Computed values

ordered CsPbI0.5Cl2.5 (space group Amm2); r2SCAN+rVV10; mean Bader charge (Cs): 0.88 e; mean Bader charge (Pb): 1.28 e; mean Bader charge (I): -0.63 e; mean Bader charge (Cl): -0.74 e
Ba2MgPd4Ge3 (space group P-4m2); r²SCAN; absorption of a small sphere in water (400 to 700 nm): 30 μm²/μm³; absorption of a small sphere in water (700 to 1350 nm): 6.9 μm²/μm³
TiCu4Sn (space group F-43m); r²SCAN; unscreened plasma energy of free electrons: 2.33 eV; lowest plasmon: 14.24 eV; plasmonic quality −ε1/ε2 at 633 nm: 0.48; sunlight absorbed by an opaque piece: 37 %; daylight through a 10 nm film: 16 %; mean interband ε2 from 800 to 2500 nm: 37
Ba2NiCuSb2 (space group P-6m2); r2SCAN+rVV10; electrons per atom (filled shells, Sb 5s): 1.7; band centre from the Fermi level (filled shells, Sb 5s): -9.13 eV; electrons per atom (filled shells, Sb 5p): 4.5; band centre from the Fermi level (filled shells, Sb 5p): -2.32 eV